Calculated properties

| compound | case | functional | remark | result |
|---|---|---|---|---|
| HNMe2 adsorbed on α-quartz SiO2(0001) with 9.7 geminal silanols per nm² | coverage 0.70 per nm², intact | ωB97M-V//r2SCAN+rVV10 | the same calculation in r2SCAN+rVV10 missed its lab check | Ead (negative values indicate attraction to the surface) -0.64 eV |
| Si2Cl6 on Mo(110) precovered with 0.5 ML O in threefold hollow sites, (2×1) cell | coverage 0.89 per nm², intact | rev-vdW-DF2 | not checked against measurements; at best metastable, as a reacted form is lower in r2SCAN+rVV10 | Ead (negative values indicate attraction to the surface) -0.63 eV |
| HCHO adsorbed on the fluorinated α-Al2O3(0001) surface with a bridging F density of 15.3 nm⁻² | coverage 0.73 per nm², intact | HSE06-D3//r2SCAN+rVV10 | not checked against measurements | Ead (negative values indicate attraction to the surface) -0.20 eV |
| NO adsorbed on Ir(111), with a quarter layer of O in fcc hollows (2×2) | coverage 0.98 per nm², intact | RPBE | not checked against measurements | Ead (negative values indicate attraction to the surface) -1.74 eV |
| Ru(EtCp)2 adsorbed on amorphous HfO2 with 6.7 OH per nm² | coverage 0.84 per nm², intact | r2SCAN+rVV10 | not checked against measurements; one small patch, and a learned potential made the glass | Ead (negative values indicate attraction to the surface) -1.40 eV |
| BCl3 adsorption on Si(100)-2×1 with a single Cl on each atom of every dimer | coverage 0.85 per nm², intact | r2SCAN+rVV10 | not checked against measurements | Ead (negative values indicate attraction to the surface) -0.25 eV |
| MoO2Br2 on Si-terminated tetragonal MoSi2(112) with 12.1 preadsorbed O atoms per nm² | 1.24 nm² cell | r2SCAN+rVV10//rev-vdW-DF2 | the same calculation in rev-vdW-DF2 missed its lab check on clean surfaces; the surface itself rearranges; the layer rearranges into a higher form than its reference, and a lower one may exist; it may split as it lands; the layer has a lower arrangement that the search missed; may include a further rebuilding of the surface | adsorption energy, with more negative values meaning stronger binding -2.23 eV |
| NO on clean anatase TiO2(101) | coverage 0.86 per nm², intact | r2SCAN+rVV10 | not checked against measurements | Ead (negative values indicate attraction to the surface) -0.47 eV |